First-principles data

DFT (r2SCAN) run on TiMo2Cr2 (Cmcm) finished: plasma frequency ωp = 5.19 eV, r.m.s. Fermi speed = 4.57 ×10⁵ m/s, resistivity–mean free path product (ρλ) = 9.23 ×10⁻¹⁶ Ω m², smallest principal plasma frequency = 3.91 eV, Drude plasma energy (maximum over directions) = 5.93 eV, ρ × λ (best axis) = 6.98 ×10⁻¹⁶ Ω m²
DFT (r2SCAN) run on MgPd6Cu5 (Immm) finished: mean Mg Bader volume = 5.1 Å3, mean Pd Bader volume = 16.8 Å3, mean Cu Bader volume = 11.3 Å3
DFT (r2SCAN) run on NbPt4 (Imma) finished: principal component of the electric field gradient at the niobium site = 4.23 ×10²¹ V/m², η of the EFG at Nb = 0.11, magnitude of the Nb quadrupole coupling constant = 32.7 MHz, highest nuclear quadrupole resonance frequency of niobium = 5.45 MHz
DFT (r2SCAN) run on LaMgAl (P-62m) finished: distance between the nearest magnesium and aluminum atoms = 2.98 angstrom, distance between the nearest lanthanum and aluminum atoms = 3.29 angstrom
DFT (r2SCAN) run on ZrTa4Nb5 (P4/mmm) finished: compression modulus = 168 GPa
r2SCAN+U run on CaFe2Si4O12 (C2) finished: shear modulus = 68.2 GPa, modulus of elasticity = 172 GPa, Poisson's coefficient ν = 0.26, mass per unit volume = 3.51 g cm⁻³, hydrostatic bulk modulus = 118 GPa, universal anisotropy factor AU = 0.23
DFT (r2SCAN) run on La5Zn4In (P4/mmm) finished: relative change in magnetic moment per unit volumetric strain, (dM/M)/(dV/V) = 2.18, hydrostatic bulk modulus = 48.9 GPa
DFT (r2SCAN) run on PdAuF6 (P-1) finished: hole effective mass mh* at 15° to the [1−11] axis = 0.70 m_e, hole effective mass mh* at 11° to the [1−1−1] axis = 6.3 m_e
r2SCAN+rVV10 run on CsSr2Br5 (Immm) finished: electron occupation of the 5p subshell per cesium atom = 6.0, occupied Cs 5p band center relative to the valence band maximum = -7.05 eV, electron occupation of the 4p subshell per bromine atom = 5.8, occupied Br 4p band center relative to the valence band maximum = -1.45 eV
DFT (r2SCAN) run on Ti7Sn3O20 (Cmmm) finished: density-of-states mass of conduction electrons = 1.3 m_e, effective density of states in the conduction band at room temperature = 3.8e+19 cm^-3, spacing of the two lowest CBs = 0.25 eV, hole effective mass = 2.0 m_e, effective hole mass for density of states calculations = 1.9 m_e, 300 K effective density of valence-band states NV = 6.3e+19 cm^-3
DFT (r2SCAN) run on AcGaIrO6 (P312) finished: electron mass m* in the basal (ab) plane = 1.6 m_e, me* along c = 1.5 m_e
DFT (r2SCAN) run on CuGeF6 (P2_1/c) finished: single-crystal elastic constant C11 = 80.8 GPa, single-crystal elastic constant C12 = 19.9 GPa, single-crystal elastic constant C13 = 36.2 GPa, single-crystal elastic constant C22 = 83.5 GPa, single-crystal elastic constant C23 = 34.5 GPa, single-crystal elastic constant C33 = 129 GPa